Calculated properties

- HfAg3(100) surface (P4/nmm), 6.4 Å thick: SG4 work function 3.66 eV
- Ti3Ni(001) surface (Cmcm), 6.1 Å thick: DFT-LDA work function 3.99 eV
- Mo4Cr3(100) surface (I4/mmm), 4.5 Å thick: HISS work function 3.80 eV
- ScSbSe, (110)-oriented film, ~11 Å thick, indexed on the ordered crystal's axes, outermost Sc replaced by Y: DFT-LDA work function 3.73 eV
- Cu2ZrS3, I_S (next to 2 Cu and 2 Zr) in a sheet, 1 in every 18 substituted: GAM (remark: doubtful) work function 4.51 eV
- NiAg8 (I4/mmm), (110) surface, 12.0 Å film: DFT-LDA work function 4.58 eV
- SiP (silicon phosphide), V_P (q = 0) in a sheet, 64-site supercell: DFT (PBEsol) work function 5.37 eV
- Co3Ni8 (C2/m), (100) surface, 11.3 Å film: DFT-LDA work function 4.53 eV
- Ca2MgIn6, (10-10) film, about 11 Å thick (on the ordered crystal's own axes), with Al for the outermost In: OFR2 work function 3.43 eV
- MgNbCo2, (110)-oriented film, approximately 9 Å thick, with Rh on the outermost Co sites: hybrid DFT (HSE06) work function 4.32 eV
- Li2CdSb(110) surface (Fm-3m), 7.1 Å thick: DFT (r2SCAN) work function 3.89 eV
- Zr2VN2 (C2/m), (110) surface, 12.3 Å film: BEEF-vdW work function 3.11 eV
- ZrVSe4 (P2/m), free-standing 2D crystal, 1-layer slab: rVV10 work function 5.58 eV
- YMn4Si2 (Cmmm), (100) surface, 9.6 Å film: DFT-LDA work function 4.68 eV
- AuSnBi(110) surface (F-43m), 9.7 Å thick: vdW-DF-C09 (remark: doubtful: the k-mesh, or the interpolation on it, may be too coarse) work function 4.24 eV
- WB (tungsten monoboride), (100)-oriented film, ~10 Å thick: DFT (r2SCAN) work function 4.77 eV
- La5Ag4Cu (P4/mmm), (101) surface, 14.5 Å film: vdW-DF-cx work function 2.51 eV
- NaCl-type yttrium monosulfide(001) surface, 8.2 Å thick: hybrid DFT (HSE06) (remark: doubtful) work function 2.11 eV
- Ti7Rh(100) surface (Immm), 4.6 Å thick: vdW-DF2 work function 3.13 eV
- TiIn (Pmma), (001) surface, 10.2 Å film: HSEsol work function 4.84 eV
- MgRhIn2(001) surface (Cmcm), 8.4 Å thick: HSEsol work function 3.80 eV
- Ti2Al3(100) surface (I4/mmm), 8.3 Å thick: hybrid DFT (HSE06) work function 3.68 eV
- Nb8In(100) surface (I4/mmm), 9.8 Å thick: hybrid DFT (HSE06) work function 3.90 eV
- TaRu2In(110) surface (P4/mmm), 4.5 Å thick: r²SCAN+rVV10 work function 4.66 eV
- Hf5Te4(101) surface (I4/m), 14.1 Å thick: DFT (r2SCAN) work function 3.69 eV
- CrP4 (chromium tetraphosphide), (001)-oriented film, ~11 Å thick: DFT (r2SCAN) (remark: doubtful) work function 5.23 eV
- TiMoVO6(100) surface (P4_2nm), 4.7 Å thick: HISS (remark: doubtful: this k-mesh is coarse for a metal) work function 5.39 eV
- TaMoSe4, Sb_Se (next to 3 Ta) in a sheet, 1 in every 24 substituted: hybrid DFT (HSE06) work function 5.41 eV
- Ca4Au2Ge(10-11) surface (R-3m), 8.6 Å thick: DFT (r2SCAN) work function 2.63 eV
- TiNbCN(110) surface (I4_1md), 7.7 Å thick: DFT (r2SCAN) work function 3.40 eV
- Y2RuIn3(10-10) surface (P6_3/mmc), 10.0 Å thick: r²SCAN+SOC work function 3.45 eV
- IrB3(11-20) surface (P6_3/mmc), 5.8 Å thick: DFT (PBEsol) work function 5.52 eV